Computed values

Ba2CuMgMn2F14 (P-1)
functional: r2SCAN+U
effective mass of electrons: 21.00 m₀

Sc(BH₄)₃ (Fm3̄c)
functional: r²SCAN
effective mass of electrons: 1.30 m₀

C₂₁H₁₅F₂NO (P2₁)
functional: r2SCAN+rVV10
effective mass of electrons: 17.00 m₀

BaCaGaF₇ (P2/c)
functional: r²SCAN
effective mass of electrons: 0.58 m₀

Al₂AmSi₂O₈ (P3̄c1)
functional: r²SCAN
effective mass of electrons: 0.45 m₀

K₃CmSi₂O₇ (P6₃/mmc)
functional: r²SCAN
effective mass of electrons: 0.57 m₀

LiLa₃B₂O₈ (P3̄m1)
functional: r²SCAN
effective mass of electrons: 2.00 m₀

Li₃Sc₂AlS₆ (C2/m)
functional: r²SCAN
effective mass of electrons: 0.69 m₀

Li4(OH)3Cl (P21/m)
functional: r²SCAN
effective mass of electrons: 0.62 m₀

K2WO3S (C2/m)
functional: r²SCAN
effective mass of electrons: 3.90 m₀

Ba₂FeSbSe₅ (Pnma)
functional: r2SCAN+rVV10
effective mass of electrons: 5.20 m₀

LuMg₂MnH₈ (P3̄m1)
functional: r²SCAN
effective mass of electrons: 0.63 m₀

RbS₂AtO₈ (C2/m)
functional: r²SCAN
effective mass of electrons: 2.80 m₀

CdIn₂SnAs₄ (I4̄2m)
functional: HSE06+SOC
effective mass of electrons: 0.03 m₀

CsEr₂Ag₃Te₅ (Cmcm)
functional: r2SCAN+rVV10
effective mass of electrons: 0.56 m₀

NaBaSbS3 (P21/c)
functional: r2SCAN+rVV10
effective mass of electrons: 0.63 m₀